Calculations on the reaction Mo(PhEt)2 → Mo(PhEt)* + PhEt* (Mo(PhEt)2 = bis(ethylbenzene)molybdenum) on Co(0001) (clean surface) (lateral cell area 1.47 nm², under 10 Pa of gas) with transition-state theory on rev-vdW-DF2//r²SCAN+rVV10 (remark: this method missed its lab check on sticking probabilities; a structure isn't fully relaxed; crowded by its periodic images; from a constrained structure, not a true saddle; the adsorbed molecule has a nearly broken bond; with estimated vibrations) yield a log10(r_net / s⁻¹) per site at 150 °C, competing reactions neglected of 4.2, a log10(r_net / s⁻¹) per site at 250 °C, competing reactions neglected of 4.1, a log10(r_net / s⁻¹) per site at 350 °C, competing reactions neglected of 4.1 and a log10(r_net / s⁻¹) per site at 450 °C, competing reactions neglected of 4.0. Calculations on the reaction Ru(C6H6)(chd·H)* + H2 → Ru(chd·H)(H2)* + C6H6 (with the co-reactant's H-H bond parted) on amorphous WO3 with 4.1 OH per nm² (a model of tungsten's native oxide), carrying the product of O-H* + Ru(C6H6)(chd) → O-Ru(C6H6)(chd·H)* (lateral cell area 1.46 nm², under 10 Pa of gas) with transition-state theory on HSE06-D3(BJ)//r²SCAN+rVV10 (remark: not checked against measurements; a higher saddle may lie on the way; a lower path may exist; an unconfirmed saddle; one patch of a glass that a learned potential made; with estimated vibrations) yield a log10(r_net / s⁻¹) per site at 150 °C, competing reactions neglected of -1.9, a log10(r_net / s⁻¹) per site at 250 °C, competing reactions neglected of -0.7, a log10(r_net / s⁻¹) per site at 350 °C, competing reactions neglected of 0.1 and a log10(r_net / s⁻¹) per site at 450 °C, competing reactions neglected of 0.8. Calculations on the reaction Ru(chd)(CO)2* + H2 → RuH(CO)2(chd·H)* (and then RuC8H10O2 leaves to the gas) on amorphous HfO2 with 6.7 OH/nm² after Ru(chd)(CO)3 → Ru(chd)(CO)2* + CO (lateral cell area 1.19 nm², under 10 Pa of gas) with transition-state theory on optB88-vdW//r²SCAN+rVV10 (remark: not checked against measurements; a higher saddle may lie on the way; a lower path may exist; an upper limit; one patch of a glass that a learned potential made) yield a log10(r_net / s⁻¹) per site at 150 °C, competing reactions neglected of -4.2, a log10(r_net / s⁻¹) per site at 250 °C, competing reactions neglected of -2.6, a log10(r_net / s⁻¹) per site at 350 °C, competing reactions neglected of -1.5 and a log10(r_net / s⁻¹) per site at 450 °C, competing reactions neglected of -0.7. With transition-state theory on r²SCAN+rVV10, we obtain for the reaction HfCl4 → HfCl3* + Cl* at a full inhibitor layer of 1-hexene (bound by BuCHCH2 → C6H11* + ½ H2; 2.7 per nm²) on Cu(111) (clean surface) (lateral cell area 1.48 nm², under 10 Pa of gas) (remark: not checked against measurements; the inhibitors move aside, over an unknown barrier; the product can fall back, so it assumes a further step that takes 1 s; the top may be a constrained point on the way into the layer; with estimated vibrations) a log10(r_net / s⁻¹) per site at 150 °C, competing reactions neglected of -0.3, a log10(r_net / s⁻¹) per site at 250 °C, competing reactions neglected of -2.5 and a log10(r_net / s⁻¹) per site at 350 °C, competing reactions neglected of -4.1.